At the r²SCAN level, rhombohedral In6 O12 Te1 [R-3] shows a shear modulus of 66 GPa and an elastic modulus of 175 GPa.
At the r²SCAN level, monoclinic Ba8 Cr1 Nb7 O28 [Cm] shows a shear modulus of 14 GPa and an elastic modulus of 39 GPa.